ωB97M-V//ωB97X-D3(BJ) predicts that the gas-phase ligand-exchange reaction SnCl4 + SiH(CH3)3 → SnHCl3 + SiCl(CH3)3 has a quantum tunnelling correction factor at 100 °C from the Eckart model for the highest transition state of 1, a quantum tunnelling correction factor at 200 °C from the Eckart model for the highest transition state of 1, a quantum tunnelling correction factor at 300 °C from the Eckart model for the highest transition state of 1 and a quantum tunnelling correction factor at 400 °C from the Eckart model for the highest transition state of 1.
r2SCAN on HSE06 geometries gives a complex of C substituting for O and W substituting for Hf (C_O–W_Hf) in monoclinic hafnium(IV) oxide (charge -2, spin 1, on the O site with 4 Hf at a mean 2.20 Å, about C1 symmetry, nucleus: Hf with 7 O at 2.03 to 2.27 Å, 3.92 Å from the atom with the most spin) (remark: hardly checked against measurements for such a metal; the isotropic part lacks core polarization) an isotropic component of the ¹⁷⁷Hf hyperfine tensor of 6.75 MHz and a dipolar ¹⁷⁷Hf hyperfine coupling constant T (A∥ = a_iso + 2T) of -0.19 MHz.
r2SCAN+rVV10 predicts that a single Fe atom adsorbed at a close-packed step of Ni(100) (remark: this method missed its lab check on barriers) has a hop barrier on the terrace at the top of the step of 0.717 eV, an edge-diffusion activation barrier at the lower step edge (hop mechanism) of 0.469 eV, a hopping barrier for interlayer transport down the step, measured from the upper-edge site of 1.234 eV, an excess energy of the hop-down transition state over the terrace-hop transition state of 0.734 eV, a step-descent barrier by exchange, from the upper step edge of 0.793 eV and an ES barrier for descent by exchange, E_saddle(step) − E_saddle(terrace) of 0.293 eV.
r2SCAN meta-GGA predicts that an O atom (bonded to 3 In and 1 Ga; to 3 In without the defect; 3.52 Å from the defect) at interstitial H (charge +1; as a hydroxyl; nearest metals Ga at 2.4 Å, In at 2.6 Å, In at 2.8 Å, In at 2.9 Å and Zn at 3.2 Å) in a-In–Ga–Zn–O with cation ratio In:Ga:Zn = 10:1:1 (remark: such values missed their lab check; a learned potential made the glass; includes a lasting rearrangement of the glass) has a NQCC C_Q for ¹⁷O of -2.09 MHz and a quadrupolar asymmetry parameter η_Q of 0.63.
RPBE ΔSCF on r2SCAN+rVV10 geometries gives an N atom (in C2H6N; bonded to 2 C, and to 2 Cu of the surface) of the adsorbed product of the step Ta(NMe2)5 → Ta(NMe2)4* + NMe2* on clean Cu(111) (coverage 1.14 per nm²) (remark: not checked against measurements; the product may have lower forms; the hole is probably overscreened in this small cell) a core-level N 1s binding-energy shift (relative to N bonded to 2 C and Ta in gaseous Ta(NMe2)5, a mean over 5 such atoms, after adding the adsorbate-free surface's work function) of -0.32 eV.
r2SCAN+rVV10 predicts that a rearranged form of amorphous SiO2 with free OH, after adsorbing 0.7 HF per nm² (1.45 nm² cell) (remark: a rebuilt layer, which a real surface needn't reach; one patch of a glass that a learned potential made) has a number of back bonds broken in the simulation cell of 6.
r2SCAN+rVV10 predicts that the band of the Al-N stretch of NH2 bonded to Al (2 modes per cell) at the reacting site after the step N-H* + Hf(NMe2)4 → N-Hf(NMe2)3* + HNMe2 on AlN(10-10) with 1 ML NH2 atop surface Al and 1 ML H atop surface N (one per site) (0.9 nm² cell) (remark: the product may have lower forms) has an average length of the bonds undergoing the stretching vibration of 1.826 Å.
HSE06 on r2SCAN geometries gives a Ga atom (bonded to 5 O at 1.84 to 2.15 Å) in a-In–Ga–Zn–O with cation ratio In:Ga:Zn = 2:3:1 (defect-free, quenched sample 5) (remark: such values missed their lab check; a learned potential made the glass) a nuclear quadrupole coupling constant C_Q of ⁷¹Ga of -22.8 MHz.
HSE06 + one-dimensional multiphonon theory predicts that a Ti vacancy (V_Ti) in rutile titanium(IV) oxide (net spin 1 μB at charge -1 and 0 μB at charge -2, in a metastable form at charge -2) (remark: one charge is never the lowest (negative U); depends on the cell's size; the host also self-traps holes; from an extrapolated curve; near or past the s-wave limit, so it only shows fast capture; such values missed their lab check badly, and real capture can be far faster) has a hole trapping cross-section at 300 K, direct multiphonon mechanism, trap charge -2 before capture of 1.9e-14 cm², a hole trapping cross-section at 150 K, direct multiphonon mechanism, trap charge -2 before capture of 3.4e-14 cm², a hole trapping cross-section at 450 K, direct multiphonon mechanism, trap charge -2 before capture of 1.3e-14 cm², a direct multiphonon hole capture coefficient at 300 K for the defect in charge state -2 of 1.4e-07 cm³/s and an activation energy of the hole capture cross section near 300 K for charge state -2 of -0.02 eV.
optB88-vdW//rev-vdW-DF2 predicts that cyclo-CH2CHCHCHCHCH_ads at the Ir(100) surface (remark: the same calculation in rev-vdW-DF2 missed its lab check) has an energy of formation from CH4(g) and H2(g) of 3.39 eV.
HSE06 hybrid DFT gives Mn substituting for La (Mn_La) in hexagonal lanthanum sesquioxide in P-3m1 (charge 0, spin 2, about C1 symmetry, nucleus: La with 7 O at 2.36 to 2.75 Å, 4.03 Å from the atom with the most spin, mean of 2 alike) (remark: hardly checked against measurements for such a metal; the isotropic part lacks core polarization) a smallest-magnitude principal value of the ¹³⁹La hyperfine tensor of 1.90 MHz, an intermediate-magnitude principal value of the ¹³⁹La hyperfine tensor of 2.20 MHz and a lanthanum-139 principal hyperfine constant A_zz (largest in magnitude) of 3.32 MHz.
HSE06 on r2SCAN geometries gives Mo on Si's site at the perfect 60° dislocation in Si in Fd-3m (Burgers vector 1/2⟨110⟩, line along ⟨110⟩, glide plane (111), core structure: glide set, with a 5/7 ring and its core atoms paired along the line, one defect per 15.4 Å of line) (remark: not checked against measurements) a most stable charge state at the dislocation core with the Fermi level at mid-gap of 0.00 e, a ground-state charge of the defect in bulk material away from the dislocation, E_F at the middle of the band gap of 0.00 e, an ε(+1/0) − E_VBM,bulk at the core of 0.51 eV and a (0/-1) transition level above the bulk valence band maximum for the defect in bulk material of 1.12 eV.
BEEF-vdW on rev-vdW-DF2 geometries gives an ordered monolayer of the amine C12H27N (R-NH2 → RNH2*, R = dodecyl) on clean ZrN(100) surface (3.82 molecules per nm², 2 per cell) (remark: this kind of calculation missed its lab check; such changes were mostly too negative; its size may be too small, as electrons can leak through the layer) a work function difference (coated minus uncoated) of -0.73 eV.
HSE06 on r2SCAN geometries gives He_i at the 90° Si-core Shockley partial in carborundum (SiC) in F-43m (Burgers vector 1/6⟨112⟩, line along ⟨110⟩, glide plane (111), core structure: glide set, with the double-period reconstruction, one defect per 12.3 Å of line) (remark: the same calculation in r2SCAN missed its lab check in Si) a defect–dislocation binding energy for q = 0, positive for attraction of 1.12 eV.
DFT (PBEsol) predicts that Ag self-diffusion in bulk fcc Ag (remark: the same calculation in r2SCAN missed its lab check) has an energy of formation of an Ag vacancy of 0.99 eV and a self-interstitial formation energy E_f^SIA of Ag of 3.49 eV.
r2SCAN molecular dynamics gives one impact of a neutral 75 eV Ar atom on clean Mo(110) (incident along the normal, aimed at a point 0.1 Å from the highest Mo atom, on a line that passes 0.10 Å from Mo at the top and 1.47 Å from Mo 2.1 Å below the top, slab at 0 K, depths below the host's highest atom, negative above it) (remark: one trajectory, not a mean) an instantaneous penetration depth of the projectile at 22.6 fs of -1.25 Å, an instantaneous penetration depth of the projectile at 30.3 fs of -1.86 Å, an instantaneous penetration depth of the projectile at 37.5 fs of -2.48 Å, an instantaneous penetration depth of the projectile at 44.8 fs of -3.10 Å and an instantaneous penetration depth of the projectile at 52.1 fs of -3.72 Å.
r2SCAN ΔSCF on r2SCAN+rVV10 geometries gives an N atom (in C8H21N2Si; bonded to 2 C and Si, and to Si of the surface) of reacted SiH2(NEt2)2 (split into C8H21N2Si (on N and Si) and H (on Si)) on pristine β-Si3N4(0001) (coverage 0.67 per nm²) (remark: not checked against measurements; the surface is metastable, as it has a lower form; other products may be lower) a N 1s binding energy shift with respect to N bonded to 2 C and Si in vapour-phase SiH2(NEt2)2 of 2.37 eV, an initial-state part of the N 1s shift (relative to N bonded to 2 C and Si in gaseous SiH2(NEt2)2) of 3.82 eV and a final-state (screening) part of the N 1s shift (relative to N bonded to 2 C and Si in gaseous SiH2(NEt2)2) of -1.45 eV.
r2SCAN meta-GGA predicts that an O atom (bonded to 2 In and 1 Ga at 1.87 to 2.20 Å) in a-In-Ga-O (cation ratio In:Ga = 2:1) (defect-free, quenched sample 5) (remark: such values missed their lab check; a learned potential made the glass) has a NQCC C_Q for ¹⁷O of 4.15 MHz and a quadrupolar asymmetry parameter η_Q of 0.56.
PW6B95-D3(BJ)//ωB97X-D3(BJ) gives the gas-phase oxidative addition Mo(C6H6)(CO)2 + HI → MoH(C6H6)I(CO)2 (remark: the same calculation in ωB97M-V missed its lab check on transition metals' reaction enthalpies; the path may end in a higher isomer of the product) a ΔH_rxn at 298 K of -184.3 kJ mol⁻¹.
B3LYP-D4/C-PCM predicts that scission of the silicon–oxygen bond of Si(OH)3-OC2H5, a cluster model of deposited SiO2, by H3PO4 in water (3 further explicit waters, etchant at 1 mol/L, associative path) (remark: this method missed its lab check) has a rise in G at 25 °C evaluated between the same two points as the ωB97M-V barrier of 63.7 kJ mol⁻¹.
r2SCAN+rVV10 predicts that the TDMAS precursor on a clean Ta(110) surface (coverage 0.81 per nm², intact) (remark: partly dissociated, with a bond stretched by over 18%; at best metastable, as a reacted form is lower in r2SCAN+rVV10) has an energy cost of deforming the surface to its adsorbed geometry of 0.42 eV, an adsorbate distortion energy of 4.50 eV, an interaction energy between the distorted adsorbate and distorted surface of -7.07 eV and a dispersion component of the adsorption energy from the nonlocal correlation functional of -0.96 eV.
PBEsol on rescaled r2SCAN geometries gives a free-standing wire, 0.46 nm across and running along [100], of ditungsten nitride (W2N) in I41/amd (6 atoms per repeat, as W4N2, 300 K, current along the wire) (remark: not checked against measurements; very sensitive to the Fermi level; run without spin, though it may be magnetic) a ballistic conductance G_b with E_F shifted by -0.2 eV of 3.00 G₀, a ballistic conductance G_b with E_F shifted by -0.1 eV of 2.75 G₀, a ballistic conductance G_b with E_F shifted by +0.1 eV of 1.99 G₀ and a ballistic conductance G_b with E_F shifted by +0.2 eV of 2.09 G₀.
PBE0-D3(BJ)//ωB97X-D3(BJ) predicts that the product complex of the gas-phase ligand exchange Ta((CH3)3CN)(N(CH3)2)3 + SiH(CH3)3 → TaH((CH3)3CN)(N(CH3)2)2 + Si(CH3)3(N(CH3)2) (singlet) (remark: not checked against measurements) has an enthalpy relative to the separated reactants at 298 K of 0.6 kJ mol⁻¹.
r2SCAN meta-GGA predicts that a Zn atom (bonded to 4 O; 3.13 Å from the defect) at an O vacancy holding one H (charge +1; as H on metal; the missing O was bonded to 4 Zn; nearest metals Zn at 1.8 Å, Zn at 1.8 Å, Zn at 2.0 Å, Zn at 2.4 Å and Zn at 3.1 Å) in a-In-Zn-O (cation ratio In:Zn = 1:2) (remark: not checked against measurements; a learned potential made the glass; without the cell's charged background, about 0.2 eV higher per unit of positive charge; with the core hole its sign may differ) has an initial-state Zn 1s core-level binding energy shift relative to the Zn average in the defect-free film of 0.12 eV and a Zn 1s BE shift (initial state only, same atom, defective minus pristine) of -0.04 eV.